Computed values

When Cu3Mg4HfO12 (Im-3) is calculated with r²SCAN, the E_form is -1.70 eV per atom.
We ran r2SCAN+U on zircon-type TbCrO₄ and found that its E_form is -2.81 eV per atom.
When monoclinic Cs₂ThO₃ (C2/m) is calculated with r2SCAN+rVV10, the E_form is -2.77 eV per atom.
We ran r2SCAN+D4 on orthorhombic YTeI (Pmmn) and found that its E_form is -1.67 eV per atom.